MoTe₂/HfNCl vdW heterojunction by r²SCAN+rVV10 with HSE06 band edges → CBO (MoTe₂ relative to HfNCl) 0.442 eV
Ni(100) grown on t-HfO₂(100), coincidence cell 3 by r²SCAN+rVV10 → shortest distance across the interface 2.06 angstrom, potential step due to the interface dipole 1.65 eV
Ni₂In₃(0001) grown on KNdTe₂(0001) by r²SCAN+rVV10 (remark: this method failed a lab check: work of separation) → work of separation 0.493 J m-2
double-layer VCl₃ by r²SCAN+rVV10 (remark: this method failed a lab check: normal stiffness) → kn 51.3 GPa/nm
Sb(0001) on SnO(001) (litharge structure) by r²SCAN+rVV10 (remark: this method failed a lab check: a work of adhesion's change between two substrates) → work of separation 0.330 J m-2, interfacial work of adhesion (bounded above by 2γ of the metal) 0.327 J m-2, equilibrium contact angle 85.0 °
Ag(111)/In₂Ge₂O₇(010) contact by r²SCAN+rVV10 with HSE06 band edges (remark: this method failed a lab check: a barrier's change between two metals on one substrate) → electron Schottky barrier 0.697 eV, hole Schottky barrier 3.18 eV
Hg₀.₁₈₇₅Cd₀.₈₁₂₅S₀.₅Se₀.₅/ZnMgTe (Zn fraction 0.5) interface (substrate: ZnTe(110)) by HSE06 with spin–orbit coupling → CBO (Zn₀.₅Mg₀.₅Te relative to Hg₀.₁₈₇₅Cd₀.₈₁₂₅S₀.₅Se₀.₅) 1.78 eV, VBO (Hg₀.₁₈₇₅Cd₀.₈₁₂₅S₀.₅Se₀.₅ relative to Zn₀.₅Mg₀.₅Te) -0.621 eV, computed band gap Eg of Hg₀.₁₈₇₅Cd₀.₈₁₂₅S₀.₅Se₀.₅ 1.25 eV, computed band gap Eg of Zn₀.₅Mg₀.₅Te 2.40 eV
SnS on In2Se3-tet by HSE06 with r²SCAN's spin-orbit shift → computed band gap Eg of In₂Se₃-tet 1.50 eV, computed band gap Eg of SnS 2.13 eV